DFT results

SiO₂ (amorphous, 4.1 surface OH per nm²), Cl atom (bonded to B; accepting an H bond from O; one of 3 alike) of intact adsorbed BCl3, 0.69 nm⁻² coverage by r2SCAN+rVV10 (remark: one small patch, and a learned potential made the glass; the surface is metastable, as it has a lower form) → d(Cl–B) 1.83 angstrom, acceptor···H separation in the H bond accepted from O–H 2.48 angstrom, height relative to the topmost heavy atom of the surface before adsorption 2.3 angstrom
bare AlN (101̄0) substrate, Cl atom (in BCl2; bonded to B) of reacted BCl3 (split into BCl2 (on Al and N) and Cl (on Al)), 1.08 nm⁻² coverage by r2SCAN+rVV10 (remark: other products may be lower) → d(Cl–B) 1.79 angstrom, height relative to the topmost heavy atom of the surface before adsorption 2.2 angstrom
Si₃N₄(0001) (β phase, NH₂: 6.0 nm⁻², NH: 6.0 nm⁻²), Cl atom (in BClH2N; bonded to B) of the adsorbed product of the step N-BCl2* + NH3 → N-BCl(NH2)* + HCl (earlier: BCl3 binds at N-H and loses Cl as HCl), 0.67 nm⁻² coverage by r2SCAN+rVV10 (remark: the product may have lower forms) → d(Cl–B) 1.82 angstrom, height relative to the topmost heavy atom of the surface before adsorption 2.5 angstrom
clean Ir(111) surface, Cl atom (in BCl2; bonded to B, and to Ir of the surface) of the adsorbed product of the step BCl3 → BCl2* + Cl*, 0.98 nm⁻² coverage by r2SCAN+rVV10 (remark: the product may have lower forms) → d(Cl–B) 1.93 angstrom, Cl(adsorbate)-Ir(surface) bond distance 2.46 angstrom, height relative to the topmost heavy atom of the surface before adsorption 2.5 angstrom
bare non-crystalline InGaZnO₄, Cl atom (in BCl2; bonded to B, and to Zn of the surface) of reacted BCl3 (split into BCl2 (on O and Zn) and Cl (on Ga)), 0.86 nm⁻² coverage by r2SCAN+rVV10 (remark: one small patch, and a learned potential made the glass; other products may be lower) → d(Cl–B) 1.90 angstrom, Cl(adsorbate)-Zn(surface) bond distance 2.52 angstrom, height relative to the topmost heavy atom of the surface before adsorption 0.5 angstrom
bare Mo(110), Cl atom (in BCl2; bonded to B, and to Mo of the surface) of the adsorbed product of the step BCl3 → BCl2* + Cl*, coverage 0.89 per nm² by r2SCAN+rVV10 (remark: the product may have lower forms) → d(Cl–B) 1.85 angstrom, Cl(adsorbate)-Mo(surface) bond distance 2.68 angstrom, height relative to the topmost heavy atom of the surface before adsorption 2.7 angstrom
clean Al(111) surface, Cl atom (bonded to B, and to Al of the surface; one of 2 alike) of intact adsorbed BCl3, 0.91 nm⁻² coverage by r2SCAN+rVV10 → d(Cl–B) 1.95 angstrom, Cl(adsorbate)-Al(surface) bond distance 2.47 angstrom, height relative to the topmost heavy atom of the surface before adsorption 2.6 angstrom
Si(100)-p(2×2) (clean, buckled dimers), Cl atom (in BCl2; bonded to B; one of 2 alike) of reacted BCl3 (split into BCl2 (on Si) and Cl (on Si)), 0.85 nm⁻² coverage by r2SCAN+rVV10 (remark: other products may be lower) → d(Cl–B) 1.74 angstrom, height relative to the topmost heavy atom of the surface before adsorption 2.6 angstrom
Ru(0001)-(2×2) with 0.25 ML of O in hcp sites, Cl atom (bonded to B) of intact adsorbed BCl3, 0.99 nm⁻² coverage by r2SCAN+rVV10 (remark: at best metastable, as a reacted form is lower) → d(Cl–B) 1.79 angstrom, height relative to the topmost heavy atom of the surface before adsorption 2.3 angstrom
clean Cu(111) surface, Cl atom (bonded to B, and to Cu of the surface) of intact adsorbed BCl2, 1.14 nm⁻² coverage by r2SCAN+rVV10 → d(Cl–B) 1.81 angstrom, Cl(adsorbate)-Cu(surface) bond distance 2.72 angstrom, height relative to the topmost heavy atom of the surface before adsorption 2.7 angstrom
clean NiSi(010) surface (indexed in Pnma with b as the shortest axis), Cl atom (bonded to B, and to Ni of the surface) of intact adsorbed BCl3, 0.89 nm⁻² coverage by r2SCAN+rVV10 (remark: the thin slab distorts; the surface is metastable, as it has a lower form; at best metastable, as a reacted form is lower) → d(Cl–B) 1.90 angstrom, Cl(adsorbate)-Ni(surface) bond distance 2.40 angstrom, height relative to the topmost heavy atom of the surface before adsorption 2.1 angstrom